Calculations on Co₂AgCu [R3m] ((0001) in-plane biaxial strain of +2%, no out-of-plane cell relaxation) with SevenNet-0 (machine-learned potential) yield an energy relative to the unstrained cell of 10.73 meV/atom and a mean in-plane stress, positive in tension of 6.165 GPa.
Calculations on 1T-HfSe2 [P-3m1] (-3% biaxial strain in the (0001) plane) with PET-MAD-S 1.6+D3(BJ) (machine-learned potential) yield an energy relative to the unstrained cell of 20.40 meV/atom and a mean in-plane stress, positive in tension of -4.587 GPa.